Relaxed structures from a DFT study of interstitial In near the interface of amorphous SiO2 on amorphous InGaZnO4 (model 2)

They can include metastable forms and reference structures, such as a clean host or a free molecule. Learned potentials proposed many of the starting structures, and made any amorphous part.

A periodic cell (Ga20In21O150Si35Zn20, charge +2, net moment 1 μB), relaxed in r2SCAN:
246
Lattice="11 0 0 0 11 0 0 0 26.7144" pbc="T T T"
In 10.989 9.039 0.041
In 8.425 5.833 0.109
Zn 9.007 1.165 0.225
O 6.974 1.485 0.153
O 3.526 9.05 0.177
O 7.235 3.991 0.531
Zn 10.719 3.521 0.6
O 6.727 6.945 0.745
O 6.768 9.513 0.9
Zn 5.873 0.205 0.962
O 9.73 10.541 0.965
Ga 2.531 10.524 1.102
Zn 2.652 7.566 1.244
O 9.709 7.782 1.24
Zn 2.344 2.552 1.722
O 3.945 6.235 1.686
O 4.209 0.077 1.785
O 9.537 2.417 1.792
O 1.416 9.186 1.809
O 1.011 4.088 2.006
O 9.079 5.33 2.099
O 1.598 0.853 2.151
In 8.478 9.216 2.221
Zn 10.704 6.565 2.328
Zn 10.552 0.718 2.421
In 7.875 3.455 2.554
In 5.708 6.67 2.57
O 1.472 6.843 2.95
O 3.481 3.31 3.016
In 2.813 5.243 3.17
O 6.585 2.009 3.325
O 7.451 7.652 3.441
Ga 4.539 10.271 3.443
O 8.932 10.801 3.503
O 6.733 5.082 3.633
Ga 1.613 8.607 3.624
O 3.518 8.759 3.696
In 0.027 3.594 3.759
Ga 8.476 6.002 3.816
O 6.336 10.191 3.756
Zn 4.811 2.385 4.013
Zn 1.896 0.834 4.229
Ga 7.367 0.659 4.338
O 0.136 1.635 4.257
O 9.123 4.085 4.384
O 4.41 6.259 4.421
O 10.044 6.777 4.4
O 3.831 0.628 4.472
O 0.896 10.018 4.619
Zn 10.063 0.092 5.128
O 1.51 4.641 5.072
Zn 6.851 8.691 5.091
Ga 5.71 5.155 5.305
Ga 3.699 7.718 5.444
O 1.781 7.794 5.547
O 8.577 1.328 5.601
O 4.565 3.638 5.609
In 0.254 6.343 6.042
O 4.989 9.025 5.968
Ga 2.747 3.599 6.09
O 6.627 6.771 6.12
O 8.276 9.581 6.076
O 6.103 0.998 6.245
O 2.349 1.782 6.277
In 8.958 3.239 6.342
O 7.013 4.263 6.406
In 4.246 0.096 6.493
Ga 1.072 9.483 6.454
O 10.938 10.955 6.934
O 9.524 5.348 7.069
O 3.944 6.684 7.057
Zn 7.774 0.398 7.224
Zn 6.061 2.73 7.222
O 10.82 3.002 7.32
Ga 7.709 5.83 7.295
O 2.653 9.901 7.284
Ga 0.847 1.484 7.366
Zn 5.532 7.767 7.471
O 10.86 8.316 7.452
Ga 9.062 8.876 7.529
O 2.773 4.074 7.865
O 7.98 2.286 8.078
O 1.067 6.103 8.166
Ga 2.957 5.879 8.342
Zn 10.886 4.548 8.448
O 8.227 7.453 8.377
O 4.376 0.635 8.6
O 8.361 10.167 8.74
Zn 3.292 2.48 8.857
O 5.378 3.097 9.004
O 1.59 1.469 9.062
O 7.096 5.343 9.053
O 5.4 8.731 9.056
Ga 0.64 7.781 9.205
In 3.532 9.717 9.16
O 2.54 7.776 9.633
Ga 8.564 2.72 9.731
Ga 8.651 6.191 9.782
Ga 5.614 4.667 9.932
O 4.047 5.675 9.884
Zn 9.848 10.619 9.933
O 9.463 4.408 9.993
O 9.906 1.54 10.143
O 0.407 9.493 10.069
In 7.096 8.994 10.161
O 10.38 6.905 10.28
In 5.29 1.38 10.375
Ga 0.628 2.067 10.476
O 3.661 2.616 10.861
O 1.054 3.841 10.904
O 7.336 2.162 11.053
Ga 3.589 7.093 11.142
O 3.426 10.59 11.058
O 7.896 7.173 11.178
O 6.085 10.618 11.259
Zn 10.75 5.159 11.448
O 8.74 9.759 11.47
Ga 2.767 3.934 11.664
In 1.51 10.102 11.727
O 5.982 4.74 11.777
O 5.223 7.822 11.819
O 0.814 1.087 12.003
In 7.672 0.419 12.325
O 2.936 5.705 12.302
In 9.638 7.995 12.275
O 2.676 8.334 12.412
In 4.471 9.65 12.616
Zn 7.041 3.376 12.667
In 6.628 6.493 12.707
O 10.785 6.355 12.902
Zn 1.473 7.064 13.277
O 0.21 9.168 13.324
O 8.493 4.435 13.421
O 6.235 1.811 13.484
O 2.683 3.39 13.46
In 1.291 1.86 13.817
O 8.845 0.635 13.909
O 8.134 7.566 13.858
O 2.212 10.784 13.877
O 5.519 10.432 14.164
In 3.509 5.079 14.284
O 5.325 6.204 14.421
Si 1.027 9.909 14.534
O 10.491 2.872 14.592
Si 5.634 0.936 14.71
Si 9.22 3.891 14.748
O 2.168 6.44 15.147
O 0.051 0.029 15.218
O 4.217 1.55 15.243
Si 9.417 10.963 15.206
Si 8.114 8.084 15.398
O 8.887 9.487 15.505
O 8.032 3.129 15.608
O 4.005 8.219 15.574
Si 5.288 7.247 15.705
O 1.44 8.886 15.697
O 1.79 2.336 15.81
O 6.556 8.192 15.815
O 9.846 4.926 15.895
O 6.565 0.992 16.065
Si 2.52 7.753 16.057
Si 3.336 2.403 16.245
O 3.918 3.991 16.215
O 9.158 0.924 16.524
O 8.762 7.148 16.523
Si 7.804 1.863 16.58
In 10.909 2.533 16.784
O 5.099 6.25 16.967
Si 9.36 5.817 17.173
Si 4.66 4.799 17.492
O 2.561 7.562 17.642
O 3.319 1.966 17.784
O 5.905 3.931 17.952
O 8.277 4.997 18.042
O 7.839 2.346 18.116
O 10.551 6.22 18.187
O 0.851 0.886 18.441
Si 7.369 3.808 18.64
O 3.611 4.907 18.682
Si 2.197 1.806 18.934
Si 2.599 7.963 19.209
O 9.938 9.832 19.238
O 1.526 3.221 19.319
O 3.008 9.505 19.454
Si 10.906 0.101 19.601
Si 10.876 6.598 19.744
O 1.154 7.575 19.792
O 3.68 7.112 20.033
O 3.018 1.085 20.098
O 7.371 3.828 20.236
Si 3.825 5.524 20.186
O 9.968 1.213 20.323
O 9.712 7.489 20.446
O 0.164 5.18 20.501
Si 9.316 9.056 20.595
O 1.02 10.586 20.645
Si 2.622 10.591 20.599
Si 1.313 4.055 20.723
O 5.306 5.292 20.689
O 7.725 9.129 20.935
O 2.696 4.816 21.091
Si 6.477 4.479 21.431
O 7.781 0.611 21.844
Si 9.4 0.673 21.773
O 1.03 2.902 21.807
O 9.858 10.069 21.795
O 3.202 10.395 22.05
Si 7.262 10.083 22.204
O 5.777 3.306 22.273
O 7.323 5.508 22.296
O 5.676 9.924 22.325
O 10.043 1.593 22.92
Si 4.427 10.62 23.069
Si 0.474 2.308 23.205
O 4.85 1.138 23.377
O 9.619 5.042 23.408
O 8.785 7.463 23.352
Si 8.259 5.933 23.544
Si 5.258 2.667 23.642
O 7.894 9.823 23.678
O 1.381 1.244 24.037
O 3.9 3.382 24.209
O 0.477 3.526 24.241
O 0.934 6.049 24.278
Si 8.875 8.723 24.372
O 3.932 9.962 24.441
Si 10.774 4.939 24.51
O 6.427 2.867 24.757
O 3.197 7.388 24.805
O 10.329 9.191 24.811
O 7.571 5.695 24.953
Si 2.044 6.409 25.399
O 5.574 8.305 25.45
Si 4 8.671 25.401
Si 1.199 1.281 25.667
Si 3.437 3.557 25.746
O 8.151 8.272 25.776
O 2.732 4.996 25.935
O 10.239 4.939 26.059
O 10.772 1.842 26.188
O 2.36 2.387 26.279
O 1.536 10.819 26.258
Si 6.354 2.949 26.381
Si 6.733 8.283 26.54
O 1.288 7.177 26.604
O 4.745 3.214 26.688

A periodic cell (Ga20In21O150Si35Zn20, charge +1), relaxed in r2SCAN:
246
Lattice="11 0 0 0 11 0 0 0 26.7144" pbc="T T T"
O 6.98 1.467 0.148
In 8.394 5.806 0.097
In 10.988 9.047 0.077
Zn 9.018 1.175 0.239
O 3.519 9.06 0.174
O 7.246 3.967 0.528
Zn 10.718 3.537 0.616
O 6.7 6.923 0.749
O 6.785 9.502 0.915
Zn 5.891 0.196 0.987
O 9.735 10.559 0.993
Ga 2.538 10.532 1.117
Zn 2.652 7.569 1.25
O 9.72 7.818 1.296
Zn 2.348 2.564 1.728
O 3.949 6.247 1.694
O 4.222 0.07 1.796
O 9.537 2.425 1.794
O 1.43 9.19 1.822
O 1.014 4.091 2.015
O 9.071 5.34 2.099
O 1.614 0.864 2.161
In 8.48 9.242 2.267
Zn 10.557 0.738 2.449
Zn 10.697 6.574 2.36
In 7.885 3.453 2.58
In 5.71 6.671 2.595
O 3.514 3.333 2.984
O 1.478 6.846 2.951
In 2.828 5.255 3.191
O 6.596 2.012 3.353
O 7.458 7.653 3.46
Ga 4.557 10.275 3.459
O 8.934 10.828 3.54
O 6.744 5.079 3.647
Ga 1.621 8.605 3.643
O 3.528 8.768 3.71
In 0.048 3.618 3.787
Ga 8.481 5.999 3.838
O 6.357 10.201 3.76
Zn 4.815 2.407 4.017
Zn 1.912 0.845 4.256
O 0.156 1.652 4.26
Ga 7.358 0.679 4.417
O 9.138 4.085 4.405
O 4.431 6.268 4.422
O 10.054 6.757 4.429
O 3.851 0.64 4.484
O 0.909 10.029 4.623
Zn 10.082 0.107 5.149
O 1.53 4.652 5.083
Zn 6.873 8.695 5.112
Ga 5.726 5.156 5.332
Ga 3.713 7.729 5.453
O 1.788 7.794 5.548
O 8.619 1.351 5.644
O 4.568 3.652 5.605
O 5.022 9.026 5.972
Ga 2.761 3.626 6.125
In 0.25 6.346 6.101
O 6.649 6.746 6.136
O 8.293 9.583 6.104
O 6.162 0.981 6.23
O 2.363 1.808 6.288
In 9.018 3.253 6.398
O 7.037 4.242 6.416
In 4.288 0.093 6.498
Ga 1.082 9.492 6.462
O 10.969 10.976 6.939
O 3.97 6.686 7.032
O 9.551 5.32 7.128
Zn 6.13 2.703 7.248
Zn 7.842 0.396 7.274
Ga 7.731 5.805 7.331
O 2.682 9.902 7.26
Ga 0.881 1.491 7.403
O 10.865 3.016 7.413
O 10.864 8.325 7.443
Zn 5.562 7.759 7.486
Ga 9.05 8.849 7.566
O 2.795 4.114 7.893
O 8.032 2.279 8.126
O 1.065 6.108 8.178
Ga 2.967 5.946 8.351
O 8.218 7.414 8.371
O 4.418 0.627 8.579
Zn 10.953 4.538 8.605
O 8.371 10.138 8.781
Zn 3.332 2.501 8.852
O 5.399 3.078 8.997
O 1.651 1.445 9.084
O 7.194 5.257 9.087
O 5.419 8.726 9.067
Ga 0.661 7.815 9.214
In 3.549 9.715 9.151
O 2.574 7.758 9.553
Ga 8.597 2.721 9.793
O 4.155 5.751 9.81
Ga 8.724 6.19 9.817
Ga 5.649 4.654 9.917
O 0.497 9.572 10.02
Zn 9.848 10.591 9.986
O 9.503 4.398 10.148
O 9.939 1.521 10.198
O 10.359 7.05 10.267
In 7.064 8.979 10.263
In 5.291 1.349 10.394
Ga 0.678 2.006 10.506
O 3.689 2.623 10.843
O 1.039 3.8 10.908
O 3.51 10.585 11.046
O 7.35 2.188 11.091
Ga 3.702 7.097 11.105
O 7.901 7.155 11.178
O 6.122 10.645 11.305
O 8.754 9.762 11.515
Ga 2.755 3.9 11.656
In 1.587 10.108 11.706
O 5.879 4.759 11.766
Zn 10.593 4.732 11.895
O 5.301 7.865 11.868
O 0.92 1.091 12.077
O 2.979 5.686 12.224
In 9.676 7.973 12.24
O 2.717 8.266 12.284
In 7.691 0.435 12.397
Zn 6.917 3.404 12.653
In 6.705 6.446 12.744
In 4.437 9.664 12.729
O 10.769 6.318 12.907
Zn 1.486 7.022 13.113
O 0.305 9.097 13.268
O 2.654 3.404 13.448
O 6.238 1.837 13.503
O 8.111 4.766 13.478
O 10.42 3.549 13.741
O 9.057 0.825 13.806
In 0.981 2.093 13.841
O 8.169 7.618 13.844
O 2.47 10.501 13.787
In 3.571 5.079 14.194
O 5.676 10.448 14.179
O 5.335 6.222 14.415
Si 1.159 9.86 14.449
Si 9.153 4.155 14.575
Si 5.694 0.956 14.754
O 0.205 0.079 14.99
Si 9.56 0.068 15.108
O 2.215 6.452 15.089
O 4.222 1.457 15.247
Si 8.139 8.212 15.342
O 8.905 9.616 15.301
O 8.253 3.101 15.416
O 4.04 8.221 15.62
O 1.706 2.419 15.715
Si 5.319 7.231 15.717
O 1.44 8.886 15.706
O 9.722 5.117 15.821
O 6.584 8.186 15.814
Si 2.535 7.76 16.029
O 6.664 1.14 16.063
Si 3.248 2.344 16.131
O 3.927 3.935 16.14
O 9.275 0.906 16.457
Si 8.021 1.917 16.486
O 8.848 7.399 16.542
In 1.057 4.576 16.866
O 5.13 6.184 16.948
Si 9.198 5.965 17.13
Si 4.663 4.716 17.427
O 2.523 7.498 17.613
O 3.183 1.929 17.68
O 5.859 3.801 17.93
O 8.01 5.197 17.892
O 8.046 2.52 17.987
O 10.368 6.183 18.241
O 0.772 0.75 18.435
Si 7.357 3.86 18.546
O 3.601 4.847 18.618
Si 2.057 1.712 18.818
Si 2.549 7.906 19.186
O 1.427 3.144 19.278
O 9.877 9.751 19.303
O 2.959 9.439 19.454
Si 10.861 0.034 19.599
O 1.094 7.504 19.74
Si 10.805 6.548 19.785
O 2.933 1.041 19.994
O 3.618 7.034 20.003
Si 3.798 5.448 20.133
O 7.395 3.885 20.15
O 9.932 1.137 20.359
O 0.138 5.116 20.488
O 9.686 7.43 20.55
Si 2.565 10.57 20.562
Si 1.276 3.966 20.685
O 5.276 5.24 20.661
Si 9.285 9.003 20.671
O 0.968 10.506 20.669
O 2.672 4.719 21.024
O 7.694 9.071 21.006
Si 6.493 4.47 21.379
Si 9.385 0.62 21.812
O 1.003 2.843 21.798
O 7.763 0.568 21.898
O 9.823 10.011 21.874
O 3.196 10.43 22.006
O 5.84 3.281 22.246
O 7.325 5.507 22.256
Si 7.237 10.046 22.259
O 5.65 9.893 22.355
O 10.024 1.557 22.952
Si 4.396 10.624 23.052
Si 0.456 2.279 23.209
O 4.846 1.137 23.361
O 9.614 5.036 23.396
O 8.778 7.447 23.372
Si 8.245 5.915 23.528
Si 5.287 2.66 23.617
O 7.85 9.787 23.744
O 1.375 1.232 24.046
O 3.936 3.395 24.187
O 0.469 3.518 24.221
O 0.933 6.041 24.282
Si 8.863 8.696 24.406
O 3.89 9.961 24.421
Si 10.768 4.931 24.502
O 6.448 2.839 24.744
O 3.202 7.386 24.81
O 10.31 9.179 24.849
O 7.546 5.654 24.928
Si 2.046 6.406 25.401
Si 3.993 8.683 25.398
O 5.574 8.339 25.46
Si 1.205 1.285 25.677
Si 3.456 3.554 25.725
O 8.152 8.204 25.806
O 2.745 4.99 25.918
O 10.223 4.934 26.048
O 10.783 1.857 26.198
O 2.377 2.388 26.261
O 1.533 10.825 26.276
Si 6.367 2.929 26.37
O 1.29 7.171 26.607
Si 6.727 8.271 26.56
O 4.761 3.207 26.668

A periodic cell (Ga20In21O150Si35Zn20, charge +3), relaxed in r2SCAN:
246
Lattice="11 0 0 0 11 0 0 0 26.7144" pbc="T T T"
In 8.441 5.881 0.131
O 3.457 9.06 0.123
Zn 8.982 1.208 0.205
O 6.944 1.551 0.155
Zn 10.722 3.542 0.583
O 7.186 4.065 0.593
O 6.724 6.987 0.744
Zn 5.838 0.245 0.91
O 6.723 9.548 0.881
O 9.696 10.57 0.933
Ga 2.491 10.533 1.061
Zn 2.612 7.572 1.213
O 9.671 7.799 1.194
O 4.181 0.078 1.745
Zn 2.337 2.562 1.726
O 3.934 6.271 1.682
O 9.535 2.441 1.772
O 1.389 9.195 1.792
O 1.017 4.099 1.985
O 1.578 0.863 2.12
O 9.106 5.36 2.108
In 8.445 9.256 2.196
Zn 10.697 6.634 2.323
Zn 10.539 0.739 2.403
In 7.893 3.486 2.572
In 5.708 6.691 2.565
O 1.468 6.864 2.949
O 3.465 3.325 3.03
In 2.822 5.269 3.17
O 6.601 2.044 3.34
O 7.456 7.685 3.433
Ga 4.548 10.298 3.408
O 8.947 10.825 3.493
O 6.753 5.117 3.645
Ga 1.633 8.634 3.61
O 3.534 8.785 3.698
O 6.345 10.222 3.747
In 0.047 3.624 3.75
Ga 8.489 6.04 3.822
Zn 4.824 2.418 4.008
Zn 1.914 0.853 4.2
Ga 7.385 0.685 4.336
O 0.163 1.665 4.25
O 9.15 4.116 4.396
O 4.427 6.281 4.427
O 10.049 6.819 4.415
O 3.847 0.652 4.452
O 0.921 10.042 4.616
Zn 10.094 0.124 5.117
O 1.53 4.665 5.081
Zn 6.863 8.719 5.083
Ga 5.736 5.181 5.315
Ga 3.723 7.741 5.451
O 8.605 1.356 5.6
O 4.595 3.664 5.609
O 1.808 7.816 5.551
In 0.278 6.367 6.041
O 5.014 9.045 5.985
Ga 2.778 3.622 6.089
O 6.653 6.793 6.134
O 8.292 9.604 6.07
O 6.133 1.018 6.25
O 2.395 1.802 6.286
In 9 3.262 6.354
O 7.045 4.281 6.421
Ga 1.106 9.508 6.448
In 4.268 0.127 6.479
O 10.97 10.98 6.934
O 9.557 5.372 7.101
O 3.975 6.71 7.08
Zn 7.814 0.424 7.215
Zn 6.112 2.74 7.229
O 10.861 3.02 7.341
Ga 7.736 5.85 7.303
O 2.683 9.932 7.287
Ga 0.891 1.503 7.369
Zn 5.559 7.799 7.488
O 10.898 8.336 7.453
Ga 9.103 8.898 7.505
O 2.825 4.086 7.872
O 8.041 2.305 8.108
O 1.105 6.129 8.191
Ga 2.992 5.884 8.353
O 8.27 7.491 8.388
Zn 10.937 4.565 8.463
O 4.438 0.643 8.614
O 8.431 10.206 8.722
Zn 3.357 2.483 8.853
O 5.457 3.081 9.027
O 1.645 1.488 9.064
O 7.114 5.391 9.068
O 5.43 8.723 9.11
Ga 0.686 7.811 9.205
In 3.567 9.746 9.158
O 2.6 7.788 9.645
Ga 8.62 2.727 9.767
Ga 8.691 6.224 9.779
Ga 5.658 4.655 9.94
O 4.054 5.635 9.938
Zn 9.941 10.654 9.886
O 9.488 4.444 10.035
O 0.513 9.543 10.037
In 7.178 9.052 10.121
O 9.979 1.567 10.197
O 10.425 6.956 10.319
In 5.336 1.374 10.417
Ga 0.705 2.116 10.483
O 1.117 3.918 10.837
O 3.726 2.66 10.864
O 7.425 2.167 11.13
Ga 3.655 7.123 11.123
O 3.518 10.637 11.072
O 7.919 7.208 11.171
O 6.183 10.63 11.318
O 8.818 9.806 11.432
Zn 10.785 5.17 11.46
Ga 2.81 3.987 11.627
In 1.573 10.199 11.72
O 6.034 4.708 11.791
O 5.248 7.799 11.876
O 0.997 1.171 12.006
O 2.934 5.782 12.347
In 9.634 8.027 12.261
In 7.804 0.434 12.389
O 2.725 8.424 12.392
In 4.591 9.675 12.587
In 6.659 6.461 12.684
Zn 7.066 3.366 12.75
O 10.808 6.364 12.945
Zn 1.433 7.209 12.977
O 0.189 9.245 13.211
O 2.714 3.429 13.426
O 6.271 1.761 13.512
O 8.378 4.379 13.769
O 8.158 7.451 13.835
In 1.341 1.884 13.904
O 10.554 2.846 14.126
O 2.081 10.845 14.06
O 8.621 0.128 14.188
In 3.533 5.079 14.271
O 5.377 10.431 14.283
O 5.362 6.107 14.441
Si 0.921 9.84 14.556
Si 5.565 0.956 14.734
Si 9.354 3.618 14.797
O 4.069 1.596 15.102
Si 8.117 7.814 15.407
O 1.384 8.508 15.392
O 10.946 10.77 15.448
O 3.925 7.997 15.487
Si 9.327 10.588 15.492
Si 5.311 7.185 15.683
O 6.565 8.157 15.742
O 9.124 8.995 15.736
O 8.419 2.799 15.838
O 2.228 6.025 15.844
O 1.856 2.967 15.889
O 10.167 4.644 16.048
O 6.363 1.171 16.144
Si 3.399 2.51 16.205
O 4.232 3.962 16.212
Si 2.495 7.651 16.162
O 8.493 6.61 16.442
Si 7.802 1.608 16.74
O 8.812 0.358 16.81
In 1.138 4.583 16.974
O 5.209 6.3 17.03
Si 9.373 5.542 17.2
Si 4.832 4.821 17.5
O 3.246 1.874 17.663
O 2.545 7.902 17.727
O 6.06 4.049 18.098
O 10.719 6.106 18.053
O 7.716 2.14 18.267
O 8.587 4.663 18.257
O 0.745 0.83 18.354
O 3.596 4.915 18.544
Si 2.026 1.773 18.723
Si 7.455 3.625 18.8
O 1.367 3.324 18.989
O 9.904 9.772 19.178
Si 2.605 8.065 19.338
Si 10.828 0.084 19.518
Si 10.866 6.601 19.715
O 3.046 9.555 19.72
O 1.138 7.563 19.811
O 2.819 1.245 20.004
O 3.652 7.061 20.02
Si 3.793 5.468 20.109
O 9.861 1.173 20.232
O 9.615 7.442 20.267
O 7.406 3.748 20.385
O 0.093 5.154 20.414
Si 9.223 9.031 20.512
Si 1.218 3.996 20.579
O 5.25 5.165 20.626
O 0.933 10.625 20.621
Si 2.527 10.78 20.661
O 2.619 4.715 20.912
O 7.634 9.089 20.858
Si 6.416 4.431 21.484
O 0.933 2.809 21.607
O 7.702 0.585 21.747
Si 9.319 0.634 21.688
O 9.768 10.021 21.72
Si 7.157 10.07 22.119
O 3.136 10.825 22.108
O 5.558 9.968 22.213
O 5.705 3.253 22.3
O 7.167 5.526 22.354
O 9.986 1.553 22.823
Si 0.412 2.279 23.09
Si 4.404 10.691 23.091
O 8.707 7.487 23.303
O 9.529 5.073 23.36
O 4.992 1.095 23.613
Si 8.177 5.966 23.552
O 7.782 9.821 23.596
Si 5.265 2.674 23.725
O 1.32 1.262 23.975
O 0.425 3.556 24.038
O 3.867 3.361 24.216
O 0.871 6.055 24.245
Si 8.797 8.761 24.316
O 3.844 9.88 24.343
Si 10.708 4.936 24.439
O 10.254 9.238 24.744
O 6.428 3.017 24.801
O 3.157 7.343 24.789
O 7.554 5.759 24.991
Si 1.975 6.398 25.38
O 5.524 8.307 25.441
Si 3.947 8.643 25.363
Si 1.144 1.296 25.613
Si 3.388 3.557 25.747
O 8.098 8.344 25.738
O 2.65 4.98 25.921
O 10.2 4.899 25.994
O 10.723 1.887 26.113
O 2.314 2.377 26.244
O 1.469 10.834 26.218
Si 6.322 3.027 26.426
Si 6.693 8.313 26.523
O 1.229 7.187 26.578
O 4.694 3.242 26.704
In 10.936 9.071 26.695

A periodic cell (Ga20In21O150Si35Zn20, charge +3), relaxed in r2SCAN:
246
Lattice="11 0 0 0 11 0 0 0 26.7144" pbc="T T T"
O 4.727 3.153 0.013
In 8.295 5.768 0.071
O 1.287 7.049 0.096
In 10.973 9.092 0.095
Zn 8.947 1.152 0.24
O 6.949 1.437 0.191
O 3.509 9.126 0.215
Zn 10.638 3.47 0.59
O 7.213 3.939 0.569
O 6.644 6.91 0.739
O 6.771 9.484 0.948
Zn 5.842 0.15 0.992
O 9.7 10.565 1
Ga 2.495 10.581 1.143
Zn 2.722 7.676 1.332
O 9.801 7.815 1.319
Zn 2.303 2.627 1.684
Zn 10.977 6.309 1.693
O 4.173 0.116 1.83
O 3.927 6.279 1.755
O 9.517 2.415 1.852
O 1.419 9.216 1.869
O 0.93 4.186 1.955
O 9.087 5.369 2.084
O 1.539 0.921 2.171
In 8.511 9.199 2.244
Zn 10.496 0.733 2.459
In 7.895 3.508 2.624
In 5.731 6.662 2.603
O 1.333 6.797 3.032
O 3.346 3.333 3.092
In 2.805 5.316 3.252
O 6.576 2.075 3.396
O 7.451 7.687 3.436
Ga 4.497 10.261 3.467
O 8.904 10.808 3.529
O 6.8 5.125 3.668
Ga 1.48 8.554 3.673
O 3.422 8.778 3.744
In 0.09 3.586 3.758
Ga 8.611 6.109 3.788
O 6.296 10.222 3.769
Zn 4.766 2.417 3.985
Zn 1.888 0.824 4.197
Ga 7.337 0.683 4.366
O 0.169 1.654 4.388
O 9.231 4.147 4.425
O 4.445 6.279 4.446
O 3.797 0.641 4.484
O 0.801 10.008 4.702
O 9.814 6.974 4.825
Zn 10.052 0.059 5.149
O 1.519 4.641 5.141
Zn 6.85 8.697 5.071
Ga 5.767 5.163 5.315
Ga 3.677 7.739 5.445
O 8.607 1.312 5.617
O 4.592 3.663 5.623
O 1.745 7.768 5.581
O 5.002 9.019 5.961
Ga 2.793 3.635 6.137
In 0.219 6.288 6.125
O 8.245 9.566 6.122
O 6.127 0.955 6.248
O 6.639 6.729 6.21
In 9.033 3.228 6.349
O 2.453 1.806 6.371
O 7.062 4.206 6.394
In 4.25 0.08 6.48
Ga 1.061 9.411 6.496
O 3.929 6.707 7.037
O 10.956 10.951 7.129
Zn 7.791 0.33 7.225
Zn 6.095 2.691 7.193
O 9.54 5.283 7.305
Ga 7.716 5.739 7.342
O 2.655 9.868 7.266
Ga 0.929 1.513 7.353
O 10.85 2.97 7.413
Zn 5.529 7.76 7.476
O 10.844 8.299 7.532
Ga 9.012 8.743 7.514
O 2.763 4.079 7.936
O 8.041 2.211 8.052
O 1.095 6.095 8.214
Ga 2.994 5.912 8.35
O 8.211 7.397 8.493
O 4.331 0.584 8.578
Zn 0.083 4.452 8.608
O 8.499 10.123 8.766
Zn 3.297 2.44 8.872
O 5.375 3.002 8.976
O 1.554 1.391 9.112
O 7.217 5.141 9.105
O 5.47 8.734 9.063
In 3.547 9.651 9.136
Zn 10.365 10.681 9.095
Ga 0.696 7.729 9.264
O 2.63 7.706 9.624
Ga 8.577 2.721 9.67
O 4.231 5.738 9.777
Ga 8.822 6.051 9.756
Ga 5.64 4.572 9.891
O 0.652 9.518 9.962
O 9.541 4.285 10.06
In 7.227 8.809 10.162
In 5.266 1.217 10.344
O 9.826 1.357 10.278
O 10.501 6.853 10.404
Ga 0.627 1.884 10.583
O 0.953 3.712 10.838
O 7.284 2.071 10.915
O 3.704 2.632 10.889
Ga 3.766 7.067 11.088
O 3.593 10.586 11.061
O 8.03 6.895 11.198
O 6.359 10.591 11.222
O 8.836 9.384 11.547
In 8.352 0.335 11.621
Ga 2.629 3.904 11.577
In 1.655 9.979 11.741
Zn 10.436 4.552 11.845
O 5.861 4.699 11.82
O 5.418 7.852 11.764
O 0.928 0.935 12.09
O 3.15 5.612 12.212
In 9.797 7.668 12.316
Zn 6.873 3.192 12.445
O 2.879 8.274 12.36
In 4.761 9.7 12.556
In 6.684 6.452 12.663
O 8.742 3.556 12.764
O 0.092 5.865 13.109
Zn 1.818 6.85 13.199
O 0.345 8.859 13.246
O 2.49 3.473 13.405
O 8.929 0.95 13.72
O 5.571 2.696 13.787
In 4.303 4.416 13.799
O 8.338 7.07 13.858
In 1.591 1.633 13.969
Si 9.225 2.642 13.994
O 10.806 2.87 14.028
O 2.188 10.584 13.957
O 5.466 10.994 13.958
O 5.41 6.076 14.328
Si 0.958 9.693 14.523
Si 5.311 1.364 14.745
O 8.718 9.409 14.801
In 0.655 4.674 14.95
O 10.901 10.837 15.04
Si 9.284 10.88 15.017
O 2.105 6.261 15.18
Si 8.139 7.94 15.226
O 3.759 1.595 15.262
O 8.354 2.922 15.314
O 6.537 8.13 15.445
O 3.932 8.04 15.455
Si 5.274 7.149 15.58
O 1.353 8.721 15.724
O 1.62 2.926 15.786
O 6.28 1.498 16.046
Si 2.468 7.6 16.072
O 4.047 4.032 16.161
O 10.187 5.067 16.216
O 8.719 0.559 16.338
Si 3.105 2.667 16.315
Si 7.797 1.893 16.467
O 8.813 7.299 16.515
O 5.242 6.267 16.917
Si 9.469 5.988 17.286
Si 4.77 4.822 17.453
O 2.582 7.531 17.659
O 3.073 2.07 17.769
O 8.039 2.494 17.924
O 6.01 3.954 17.911
O 8.297 5.169 18.057
O 10.472 6.566 18.4
O 0.684 0.907 18.492
Si 7.49 3.881 18.579
O 3.685 4.92 18.613
Si 1.95 1.875 18.924
Si 2.662 7.992 19.231
O 1.367 3.31 19.359
O 3.033 9.549 19.436
O 9.82 9.881 19.381
Si 10.823 0.145 19.668
Si 10.918 6.747 19.941
O 1.265 7.626 19.921
O 3.791 7.123 19.974
O 2.856 1.16 20.052
Si 3.875 5.525 20.132
O 7.425 3.778 20.179
O 9.922 1.258 20.453
O 0.162 5.292 20.629
Si 2.563 10.648 20.553
O 5.342 5.229 20.652
O 0.965 10.543 20.653
Si 1.29 4.135 20.757
O 9.83 7.612 20.763
Si 9.316 9.137 20.784
O 2.72 4.859 21.03
O 7.724 9.161 21.108
Si 6.527 4.426 21.38
Si 9.363 0.752 21.905
O 1.038 3.021 21.899
O 7.744 0.656 22.026
O 9.842 10.164 21.977
O 3.206 10.473 21.99
O 7.387 5.462 22.233
O 5.836 3.283 22.284
O 5.659 9.919 22.449
Si 7.241 10.116 22.357
O 10.003 1.722 23.02
Si 4.368 10.641 23.075
Si 0.461 2.39 23.26
O 4.806 1.148 23.428
O 8.727 7.452 23.406
O 9.633 5.059 23.471
Si 8.236 5.906 23.53
Si 5.274 2.665 23.646
O 7.864 9.825 23.837
O 1.349 1.275 24.061
O 3.926 3.406 24.229
O 0.493 3.564 24.361
O 0.924 6.092 24.411
Si 8.851 8.686 24.443
O 3.807 9.955 24.422
Si 10.767 4.974 24.583
O 6.425 2.83 24.792
O 7.489 5.623 24.908
O 10.318 9.128 24.878
O 3.165 7.388 24.963
Si 3.965 8.72 25.432
Si 2.049 6.369 25.534
O 5.55 8.395 25.479
Si 1.16 1.281 25.68
Si 3.444 3.522 25.759
O 8.141 8.177 25.848
O 2.747 4.953 26.01
O 10.203 4.985 26.138
O 10.726 1.822 26.216
O 2.34 2.368 26.303
O 1.485 10.823 26.297
Si 6.334 2.895 26.409
Si 6.704 8.275 26.569
